Relaxed structures from a DFT study of Nb on Si's site at the 90° Shockley partial in Si (Fd-3m)

They can include metastable forms and reference structures, such as a clean host or a free molecule. Learned potentials proposed many of the starting structures, and made any amorphous part.

The defect in the dipole's cell (NbSi575, charge +1), relaxed in r2SCAN:
576
Lattice="18.8433 -18.9121 -0.0004 21.0148 18.9121 -0.0003 0 0 15.3992" pbc="T T T"
Si 16.459 -12.988 0.046
Si 23.085 -12.992 0.044
Si 18.674 -12.205 0.04
Si 25.259 -12.16 0.037
Si 11.945 -9.825 0.032
Si 14.181 -9.033 -0.001
Si 9.705 -5.784 0.047
Si 30.762 5.845 0.041
Si 32.981 6.698 0.047
Si 26.265 9.046 0.004
Si 28.499 9.86 0.033
Si 15.161 12.182 0.029
Si 21.753 12.211 0.038
Si 17.337 13.008 0.037
Si 23.969 12.995 0.049
Si 21.008 -16.152 0.1
Si 16.559 -15.347 0.087
Si 7.475 -6.653 0.052
Si 9.692 -3.369 0.068
Si 31.718 -2.776 0.078
Si 5.063 -2.748 0.108
Si 35.362 2.766 0.098
Si 8.649 2.897 0.128
Si 30.809 3.456 0.056
Si 4.342 3.567 0.101
Si 17.229 15.361 0.088
Si 23.866 15.356 0.091
Si 19.409 16.165 0.096
Si 37.933 -0.389 0.187
Si 2.477 0.402 0.191
Si 35.672 0.407 0.237
Si 4.735 -0.393 0.26
Si 31.227 -0.446 0.262
Si 9.089 0.618 0.533
Si 11.359 0.63 1.424
Nb 27.06 -1.064 1.63
Si 15.742 -0.394 1.691
Si 24.568 0.41 1.725
Si 19.866 -3.553 1.831
Si 26.414 -3.633 1.798
Si 13.145 -3.47 1.824
Si 28.747 -2.882 1.834
Si 22.094 -2.753 1.825
Si 15.446 -2.739 1.819
Si 22.339 -0.406 1.778
Si 18.004 0.399 1.755
Si 18.29 2.747 1.815
Si 25.007 2.741 1.821
Si 11.779 2.911 1.783
Si 27.34 3.436 1.809
Si 13.994 3.596 1.801
Si 20.527 3.552 1.829
Si 14.057 5.934 1.841
Si 15.295 -9.835 1.93
Si 21.949 -9.844 1.919
Si 28.525 -9.799 1.864
Si 17.526 -9.057 1.918
Si 24.151 -9.045 1.91
Si 30.739 -6.791 1.858
Si 17.55 -6.696 1.877
Si 24.164 -6.695 1.871
Si 26.399 -5.979 1.853
Si 19.781 -5.91 1.869
Si 32.897 -5.937 1.942
Si 13.085 -5.85 1.879
Si 27.36 5.832 1.877
Si 20.637 5.912 1.867
Si 16.261 6.709 1.863
Si 22.872 6.698 1.878
Si 9.689 6.796 1.859
Si 16.281 9.054 1.902
Si 22.903 9.062 1.917
Si 11.908 9.805 1.862
Si 25.136 9.841 1.931
Si 18.478 9.858 1.914
Si 17.697 -16.14 2.02
Si 19.895 -15.349 2.017
Si 13.099 -13.006 1.98
Si 19.789 -12.993 1.971
Si 15.325 -12.205 1.967
Si 21.989 -12.2 1.964
Si 10.818 -9.019 1.959
Si 10.826 -6.615 1.961
Si 6.318 -5.886 1.982
Si 32.809 -3.592 1.987
Si 6.241 -3.514 2.02
Si 34.958 -2.747 2.013
Si 8.463 -2.648 2.029
Si 31.97 2.69 2.018
Si 5.44 2.767 2.037
Si 34.193 3.535 2.016
Si 7.569 3.658 2.04
Si 7.51 5.99 1.968
Si 29.61 6.635 1.955
Si 29.613 9.039 1.959
Si 18.437 12.213 1.955
Si 25.108 12.214 1.967
Si 20.636 13.003 1.967
Si 20.526 15.359 2.011
Si 22.725 16.15 2.022
Si 1.404 -0.401 2.108
Si 34.514 -0.41 2.142
Si 39.01 0.411 2.101
Si 5.803 0.42 2.209
Si 32.18 0.322 2.257
Si 8.084 -0.311 2.392
Si 12.374 -0.302 3.419
Si 28.05 0.33 3.476
Si 14.669 0.408 3.592
Si 23.168 -3.549 3.743
Si 25.393 -2.763 3.736
Si 12.022 -2.643 3.741
Si 19.062 -0.4 3.695
Si 25.601 -0.395 3.682
Si 21.31 0.417 3.711
Si 15.002 2.751 3.718
Si 21.617 2.764 3.75
Si 17.224 3.543 3.743
Si 23.886 3.547 3.748
Si 10.777 3.758 3.734
Si 18.637 -9.844 3.848
Si 25.225 -9.833 3.842
Si 20.853 -9.055 3.839
Si 27.423 -9.068 3.794
Si 14.195 -6.664 3.809
Si 20.875 -6.697 3.798
Si 27.437 -6.748 3.8
Si 29.658 -6.092 3.79
Si 16.448 -5.902 3.797
Si 23.094 -5.903 3.793
Si 29.642 -3.796 3.778
Si 16.54 -3.539 3.753
Si 18.799 -2.751 3.756
Si 28.414 2.674 3.771
Si 17.328 5.9 3.783
Si 23.984 5.911 3.797
Si 10.784 6.063 3.772
Si 13.003 6.739 3.771
Si 19.543 6.702 3.796
Si 26.243 6.662 3.806
Si 26.264 9.048 3.849
Si 13.005 9.059 3.79
Si 19.573 9.061 3.834
Si 21.789 9.85 3.846
Si 15.195 9.854 3.824
Si 21.007 -16.154 3.95
Si 16.557 -15.349 3.938
Si 16.458 -12.989 3.897
Si 23.084 -12.996 3.895
Si 18.674 -12.204 3.89
Si 25.257 -12.167 3.888
Si 11.932 -9.842 3.883
Si 14.171 -9.044 3.85
Si 7.475 -6.653 3.902
Si 9.705 -5.784 3.897
Si 9.693 -3.369 3.918
Si 35.359 2.763 3.947
Si 30.744 3.401 3.913
Si 30.723 5.812 3.897
Si 32.956 6.673 3.9
Si 28.498 9.861 3.883
Si 15.155 12.194 3.861
Si 21.753 12.21 3.886
Si 17.334 13.01 3.882
Si 23.969 12.995 3.897
Si 17.223 15.363 3.929
Si 23.867 15.355 3.939
Si 19.403 16.164 3.938
Si 31.751 -2.864 3.955
Si 5.063 -2.749 3.957
Si 37.901 -0.393 4.009
Si 2.477 0.4 4.038
Si 35.621 0.397 4.047
Si 8.651 2.897 3.977
Si 4.341 3.564 3.951
Si 4.735 -0.394 4.109
Si 31.243 -0.586 4.309
Si 9.091 0.619 4.383
Si 28.999 -0.626 5.331
Si 11.362 0.63 5.274
Si 15.738 -0.394 5.545
Si 22.385 -0.387 5.625
Si 17.997 0.401 5.614
Si 24.632 0.444 5.646
Si 11.78 2.912 5.633
Si 28.525 -9.804 5.719
Si 30.748 -6.806 5.726
Si 17.556 -6.692 5.726
Si 24.157 -6.705 5.723
Si 13.083 -5.851 5.73
Si 19.79 -5.903 5.72
Si 26.359 -5.936 5.702
Si 26.425 -3.598 5.665
Si 13.143 -3.47 5.675
Si 19.894 -3.544 5.679
Si 28.636 -2.914 5.657
Si 15.443 -2.739 5.672
Si 22.132 -2.737 5.679
Si 18.29 2.749 5.666
Si 24.985 2.781 5.682
Si 27.29 3.496 5.702
Si 13.996 3.597 5.652
Si 20.529 3.554 5.68
Si 14.058 5.935 5.692
Si 20.637 5.913 5.717
Si 27.346 5.873 5.742
Si 16.262 6.711 5.71
Si 22.872 6.698 5.727
Si 9.689 6.792 5.71
Si 16.28 9.058 5.745
Si 11.91 9.794 5.72
Si 13.095 -13.011 5.829
Si 19.787 -12.997 5.82
Si 15.322 -12.206 5.816
Si 21.984 -12.204 5.813
Si 21.945 -9.85 5.769
Si 15.295 -9.836 5.779
Si 17.527 -9.055 5.768
Si 10.817 -9.019 5.809
Si 24.14 -9.048 5.76
Si 10.826 -6.616 5.811
Si 32.915 -5.971 5.804
Si 6.317 -5.886 5.832
Si 7.511 5.988 5.819
Si 29.603 6.639 5.813
Si 29.612 9.042 5.811
Si 22.903 9.062 5.767
Si 25.136 9.841 5.779
Si 18.478 9.857 5.763
Si 18.436 12.212 5.802
Si 25.108 12.213 5.816
Si 20.635 13.003 5.814
Si 17.694 -16.144 5.867
Si 19.892 -15.353 5.866
Si 32.844 -3.638 5.866
Si 6.241 -3.514 5.869
Si 34.976 -2.754 5.868
Si 8.463 -2.648 5.879
Si 1.392 -0.404 5.947
Si 38.989 0.405 5.931
Si 31.961 2.671 5.868
Si 5.44 2.766 5.886
Si 34.185 3.53 5.861
Si 7.569 3.657 5.89
Si 20.524 15.36 5.856
Si 22.724 16.148 5.869
Si 34.585 -0.409 6.016
Si 5.806 0.42 6.056
Si 8.085 -0.311 6.241
Si 32.293 0.322 6.174
Si 12.373 -0.301 7.271
Si 28.05 0.322 7.331
Si 14.667 0.409 7.446
Si 19.077 -0.398 7.543
Si 25.767 -0.405 7.485
Si 27.422 -9.055 7.642
Si 20.881 -6.693 7.649
Si 27.426 -6.735 7.627
Si 29.644 -6.059 7.628
Si 16.452 -5.9 7.646
Si 23.095 -5.892 7.642
Si 29.65 -3.754 7.601
Si 16.549 -3.538 7.6
Si 23.197 -3.535 7.605
Si 18.81 -2.749 7.601
Si 25.416 -2.745 7.579
Si 12.021 -2.643 7.592
Si 21.331 0.415 7.563
Si 28.412 2.663 7.614
Si 15.003 2.752 7.57
Si 21.614 2.765 7.605
Si 17.226 3.546 7.595
Si 23.875 3.555 7.618
Si 10.776 3.757 7.585
Si 17.328 5.904 7.633
Si 10.784 6.061 7.624
Si 13.003 6.735 7.623
Si 19.545 6.7 7.648
Si 13.008 9.053 7.646
Si 16.459 -12.987 7.745
Si 23.085 -12.996 7.744
Si 18.674 -12.202 7.738
Si 25.257 -12.164 7.737
Si 11.932 -9.843 7.732
Si 18.639 -9.842 7.697
Si 25.227 -9.831 7.689
Si 20.853 -9.051 7.689
Si 14.172 -9.044 7.699
Si 14.197 -6.664 7.658
Si 9.704 -5.783 7.748
Si 30.725 5.805 7.747
Si 23.978 5.918 7.653
Si 26.232 6.68 7.673
Si 32.956 6.671 7.749
Si 19.574 9.059 7.684
Si 26.259 9.059 7.706
Si 15.201 9.838 7.679
Si 21.79 9.847 7.698
Si 28.497 9.863 7.735
Si 15.17 12.172 7.722
Si 21.753 12.209 7.735
Si 17.342 13.004 7.735
Si 23.97 12.99 7.748
Si 21.009 -16.154 7.797
Si 16.559 -15.347 7.784
Si 7.474 -6.651 7.753
Si 9.692 -3.368 7.769
Si 31.775 -2.882 7.81
Si 5.061 -2.75 7.806
Si 35.362 2.762 7.795
Si 8.65 2.896 7.828
Si 30.741 3.39 7.765
Si 4.342 3.564 7.799
Si 17.236 15.357 7.784
Si 23.866 15.352 7.788
Si 19.414 16.162 7.79
Si 37.932 -0.393 7.869
Si 2.475 0.4 7.877
Si 35.671 0.403 7.917
Si 4.733 -0.394 7.952
Si 31.327 -0.604 8.194
Si 9.088 0.617 8.234
Si 11.357 0.63 9.125
Si 29.082 -0.622 9.169
Si 15.745 -0.394 9.395
Si 24.686 0.41 9.421
Si 26.369 -5.93 9.545
Si 26.438 -3.593 9.503
Si 13.147 -3.47 9.523
Si 19.896 -3.541 9.529
Si 28.651 -2.902 9.5
Si 15.448 -2.738 9.519
Si 22.13 -2.735 9.523
Si 22.423 -0.388 9.472
Si 18.009 0.4 9.463
Si 18.293 2.749 9.519
Si 24.991 2.754 9.531
Si 11.779 2.911 9.484
Si 27.291 3.486 9.548
Si 13.994 3.596 9.503
Si 20.533 3.551 9.539
Si 14.058 5.934 9.544
Si 15.297 -9.834 9.628
Si 21.948 -9.847 9.617
Si 28.523 -9.799 9.565
Si 17.529 -9.053 9.617
Si 24.143 -9.042 9.607
Si 30.74 -6.789 9.563
Si 17.558 -6.69 9.576
Si 24.165 -6.699 9.568
Si 19.79 -5.9 9.568
Si 13.085 -5.85 9.579
Si 20.639 5.911 9.572
Si 27.35 5.864 9.591
Si 16.262 6.709 9.564
Si 22.874 6.697 9.587
Si 9.687 6.797 9.56
Si 16.282 9.054 9.603
Si 22.903 9.061 9.622
Si 11.906 9.807 9.565
Si 25.137 9.835 9.643
Si 18.48 9.855 9.614
Si 17.702 -16.14 9.714
Si 19.898 -15.349 9.713
Si 13.1 -13.009 9.677
Si 19.791 -12.994 9.668
Si 15.326 -12.204 9.664
Si 21.987 -12.201 9.662
Si 10.818 -9.019 9.658
Si 10.827 -6.615 9.66
Si 32.919 -5.983 9.652
Si 6.316 -5.885 9.683
Si 32.862 -3.654 9.716
Si 6.239 -3.513 9.72
Si 34.988 -2.756 9.72
Si 8.46 -2.648 9.729
Si 31.974 2.667 9.717
Si 5.438 2.766 9.735
Si 34.193 3.533 9.709
Si 7.568 3.657 9.739
Si 7.51 5.989 9.668
Si 29.605 6.638 9.661
Si 29.613 9.041 9.659
Si 18.442 12.209 9.654
Si 25.107 12.21 9.673
Si 20.64 13.001 9.666
Si 20.529 15.357 9.71
Si 22.727 16.148 9.72
Si 1.413 -0.402 9.796
Si 39.025 0.411 9.78
Si 34.627 -0.407 9.875
Si 5.797 0.419 9.906
Si 32.35 0.325 10.044
Si 8.079 -0.311 10.091
Si 12.372 -0.303 11.118
Si 28.103 0.316 11.187
Si 25.806 -0.409 11.293
Si 14.666 0.408 11.291
Si 29.653 -3.746 11.45
Si 23.202 -3.533 11.445
Si 18.811 -2.749 11.45
Si 25.422 -2.743 11.412
Si 12.021 -2.644 11.439
Si 19.089 -0.399 11.394
Si 21.351 0.408 11.403
Si 15.001 2.75 11.419
Si 17.223 3.544 11.445
Si 10.775 3.759 11.434
Si 18.642 -9.839 11.546
Si 25.228 -9.829 11.536
Si 27.422 -9.051 11.492
Si 14.174 -9.041 11.548
Si 20.856 -9.049 11.536
Si 14.198 -6.662 11.508
Si 20.884 -6.691 11.496
Si 27.428 -6.731 11.473
Si 29.645 -6.05 11.475
Si 16.453 -5.899 11.495
Si 23.098 -5.889 11.486
Si 16.549 -3.537 11.451
Si 28.429 2.658 11.457
Si 21.629 2.759 11.461
Si 23.898 3.541 11.471
Si 17.327 5.901 11.485
Si 23.988 5.905 11.508
Si 10.782 6.064 11.473
Si 26.252 6.643 11.541
Si 13.001 6.741 11.472
Si 19.543 6.701 11.499
Si 13.004 9.062 11.492
Si 19.573 9.06 11.536
Si 15.198 9.844 11.534
Si 21.007 -16.153 11.648
Si 16.571 -15.34 11.632
Si 16.467 -12.982 11.593
Si 23.084 -12.995 11.593
Si 18.68 -12.198 11.587
Si 25.257 -12.163 11.586
Si 11.935 -9.84 11.581
Si 7.473 -6.653 11.602
Si 9.704 -5.784 11.597
Si 9.691 -3.369 11.617
Si 31.787 -2.887 11.647
Si 35.379 2.77 11.64
Si 30.754 3.398 11.608
Si 4.34 3.565 11.65
Si 30.732 5.809 11.593
Si 32.962 6.676 11.597
Si 26.267 9.035 11.566
Si 21.789 9.85 11.55
Si 28.498 9.86 11.585
Si 15.167 12.179 11.58
Si 21.753 12.211 11.589
Si 17.343 13.002 11.585
Si 23.968 12.995 11.6
Si 17.237 15.352 11.638
Si 23.865 15.356 11.641
Si 19.415 16.161 11.642
Si 5.062 -2.748 11.658
Si 37.97 -0.39 11.712
Si 2.473 0.4 11.737
Si 8.649 2.897 11.677
Si 4.732 -0.393 11.809
Si 35.731 0.416 11.752
Si 31.364 -0.608 12.027
Si 9.087 0.618 12.082
Si 29.147 -0.59 13.049
Si 11.358 0.629 12.973
Si 15.741 -0.394 13.24
Si 24.702 0.423 13.205
Si 26.436 -3.574 13.341
Si 28.646 -2.866 13.338
Si 22.431 -0.396 13.325
Si 18.002 0.4 13.303
Si 11.778 2.91 13.332
Si 28.524 -9.796 13.413
Si 30.742 -6.784 13.408
Si 17.56 -6.688 13.425
Si 24.164 -6.697 13.413
Si 19.793 -5.902 13.417
Si 26.367 -5.917 13.388
Si 13.084 -5.85 13.428
Si 13.144 -3.47 13.372
Si 19.896 -3.543 13.378
Si 15.444 -2.739 13.367
Si 22.136 -2.743 13.368
Si 18.291 2.748 13.366
Si 25.027 2.753 13.395
Si 27.359 3.394 13.449
Si 13.993 3.597 13.351
Si 20.53 3.552 13.381
Si 14.057 5.935 13.391
Si 20.638 5.911 13.419
Si 16.261 6.709 13.414
Si 22.873 6.695 13.432
Si 9.688 6.799 13.41
Si 11.907 9.811 13.415
Si 13.113 -12.995 13.525
Si 19.789 -12.994 13.519
Si 15.335 -12.196 13.513
Si 21.987 -12.201 13.512
Si 15.302 -9.827 13.477
Si 21.948 -9.847 13.466
Si 10.819 -9.019 13.508
Si 17.532 -9.05 13.466
Si 24.144 -9.041 13.455
Si 10.826 -6.615 13.509
Si 32.914 -5.962 13.51
Si 6.317 -5.886 13.532
Si 27.375 5.805 13.467
Si 7.51 5.991 13.517
Si 29.613 6.636 13.511
Si 29.614 9.039 13.508
Si 16.281 9.054 13.454
Si 22.904 9.06 13.47
Si 25.136 9.84 13.485
Si 18.478 9.857 13.465
Si 18.438 12.211 13.508
Si 25.108 12.213 13.519
Si 20.637 13.004 13.518
Si 17.698 -16.14 13.569
Si 19.895 -15.35 13.566
Si 32.834 -3.628 13.581
Si 6.241 -3.513 13.57
Si 34.978 -2.757 13.569
Si 8.462 -2.648 13.579
Si 32.004 2.693 13.55
Si 5.439 2.768 13.586
Si 34.213 3.55 13.551
Si 7.568 3.659 13.59
Si 20.527 15.361 13.563
Si 22.726 16.151 13.573
Si 1.404 -0.4 13.659
Si 34.69 -0.4 13.689
Si 39.009 0.41 13.651
Si 5.801 0.421 13.758
Si 32.458 0.362 13.82
Si 8.082 -0.311 13.941
Si 12.373 -0.303 14.968
Si 25.628 -0.452 15.135
Si 14.667 0.408 15.14
Si 19.075 -0.399 15.232
Si 21.33 0.413 15.236
Si 27.425 -9.051 15.342
Si 20.868 -6.709 15.349
Si 27.439 -6.726 15.303
Si 29.654 -6.044 15.325
Si 16.454 -5.897 15.344
Si 23.083 -5.924 15.338
Si 29.625 -3.738 15.283
Si 23.142 -3.58 15.314
Si 16.546 -3.536 15.298
Si 25.347 -2.806 15.256
Si 18.805 -2.749 15.295
Si 12.022 -2.644 15.29
Si 28.883 0.144 15.345
Si 28.592 2.558 15.349
Si 15.001 2.751 15.267
Si 21.62 2.762 15.303
Si 17.223 3.543 15.293
Si 23.887 3.54 15.309
Si 10.775 3.758 15.283
Si 17.327 5.901 15.334
Si 10.783 6.063 15.321
Si 13.002 6.739 15.32
Si 19.543 6.701 15.346
Si 13.005 9.058 15.339
Si 18.635 -9.847 15.397
Si 25.228 -9.825 15.384
Si 20.849 -9.062 15.387
Si 14.201 -6.657 15.357
Si 23.986 5.905 15.351
Si 26.245 6.66 15.367
Si 19.573 9.06 15.385
Si 15.197 9.845 15.383
Si 21.789 9.85 15.397
